scission of surface-bound CH2NH2 into surface-bound CH2 and NH2 on Mo(321) by rev-vdW-DF2 -> breaking C-N bond distance at the TS 2.08 Å, magnitude of the imaginary frequency at the transition state in the rigid-slab approximation 438 cm⁻¹, q_Bader(ads) at the TS -0.64 e, ΔZPE‡ (forward) -0.11 eV
scission of surface-bound CHNH into surface-bound CH and NH on Ru(10-11) by rev-vdW-DF2 -> breaking C-N bond distance at the TS 1.72 Å, magnitude of the imaginary frequency at the transition state in the rigid-slab approximation 536 cm⁻¹, q_Bader(ads) at the TS -0.80 e, ΔZPE‡ (forward) -0.07 eV
CH3CHCHN(CH3)CH3* dissociation into N(CH3)2* and CH3CHCH* on the Ni/Si-terminated NiSi(111) surface by rev-vdW-DF2 -> breaking C-N bond distance at the TS 2.37 Å, magnitude of the imaginary frequency at the transition state in the rigid-slab approximation 235 cm⁻¹, q_Bader(ads) at the TS -1.72 e, ΔZPE‡ (forward) -0.14 eV
splitting of adsorbed HCN into adsorbed CH and one nitrogen adatom on the silicon-terminated (210) face of HfSi (axis lengths b < c < a) by rev-vdW-DF2 -> breaking C-N bond distance at the TS 2.03 Å, magnitude of the imaginary frequency at the transition state in the rigid-slab approximation 476 cm⁻¹, q_Bader(ads) at the TS -2.57 e, ΔZPE‡ (forward) -0.05 eV
reaction CN* → C* + N* on N-terminated ε-TaN(10-11) by rev-vdW-DF2 -> breaking C-N bond distance at the TS 2.35 Å, magnitude of the imaginary frequency at the transition state in the rigid-slab approximation 310 cm⁻¹, q_Bader(ads) at the TS -2.03 e, ΔZPE‡ (forward) -0.05 eV
elementary step HCN* → CH* + N* over Mo/N-terminated β-Mo2N(001) by rev-vdW-DF2 -> breaking C-N bond distance at the TS 1.73 Å, magnitude of the imaginary frequency at the transition state in the rigid-slab approximation 417 cm⁻¹, q_Bader(ads) at the TS -1.29 e, ΔZPE‡ (forward) -0.05 eV
HCN dissociation to CH + N on Ir(111) with 5.8 preadsorbed CH per nm², 1.03 nm² cell by rev-vdW-DF2 -> breaking C-N bond distance at the TS 1.73 Å, magnitude of the imaginary frequency at the transition state in the rigid-slab approximation 502 cm⁻¹, q_Bader(ads) at the TS -0.80 e, ΔZPE‡ (forward) -0.05 eV
dissociation of adsorbed CH3N into CH3* and N* on Al-terminated θ-CuAl2(001) by rev-vdW-DF2 -> breaking C-N bond distance at the TS 2.12 Å, magnitude of the imaginary frequency at the transition state in the rigid-slab approximation 523 cm⁻¹, q_Bader(ads) at the TS -2.14 e, ΔZPE‡ (forward) -0.12 eV
the reaction CH3N* → CH3* + N* on Al/Co-terminated CoAl(110) by rev-vdW-DF2 -> breaking C-N bond distance at the TS 2.00 Å, magnitude of the imaginary frequency at the transition state in the rigid-slab approximation 545 cm⁻¹, q_Bader(ads) at the TS -1.46 e, ΔZPE‡ (forward) -0.10 eV
the reaction CHNH* → CH* + NH* on Al/Rh-terminated RhAl(110) by rev-vdW-DF2 -> breaking C-N bond distance at the TS 2.02 Å, magnitude of the imaginary frequency at the transition state in the rigid-slab approximation 360 cm⁻¹, q_Bader(ads) at the TS -1.58 e, ΔZPE‡ (forward) -0.09 eV
CH2N(ads) → CH2(ads) + N(ads) on the Ni(111) surface by rev-vdW-DF2 -> breaking C-N bond distance at the TS 1.90 Å, magnitude of the imaginary frequency at the transition state in the rigid-slab approximation 492 cm⁻¹, q_Bader(ads) at the TS -0.90 e, ΔZPE‡ (forward) -0.12 eV
the reaction CCN* → C2* + N* on Al-terminated RuAl(100) by rev-vdW-DF2 (remark: a much lower path may exist) -> breaking C-N bond distance at the TS 1.82 Å, magnitude of the imaginary frequency at the transition state in the rigid-slab approximation 412 cm⁻¹, q_Bader(ads) at the TS -3.51 e, ΔZPE‡ (forward) -0.09 eV
the reaction CH2N* → CH2* + N* on Rh(111) by rev-vdW-DF2 -> breaking C-N bond distance at the TS 1.87 Å, magnitude of the imaginary frequency at the transition state in the rigid-slab approximation 506 cm⁻¹, q_Bader(ads) at the TS -0.67 e, ΔZPE‡ (forward) -0.11 eV
bond scission of adsorbed CH2NH that gives CH2* and NH* on Si-terminated WSi2(112) with the tetragonal crystal structure by rev-vdW-DF2 -> breaking C-N bond distance at the TS 2.36 Å, magnitude of the imaginary frequency at the transition state in the rigid-slab approximation 240 cm⁻¹, q_Bader(ads) at the TS -1.97 e, ΔZPE‡ (forward) -0.12 eV
scission of surface-bound CH3N(CH2)CH2C(CH2)O into surface-bound CH2C(CH2)O and CH3NCH2 on Cu(111) by rev-vdW-DF2 -> breaking C-N bond distance at the TS 2.23 Å, magnitude of the imaginary frequency at the transition state in the rigid-slab approximation 293 cm⁻¹, q_Bader(ads) at the TS -0.90 e, ΔZPE‡ (forward) -0.15 eV